Compound, Case, Theory, Lowest Wiberg bond order from Ni to ammonia, Highest Wiberg bond order from Ni to ammonia, Wiberg bond order from Ni to water
[Ni(NH3)4(H2O)2]²⁺ in aqueous solution, "octahedral, triplet", ωB97M-V/SMD//B3LYP-D4 with no outer waters, 0.21, 0.22, 0.12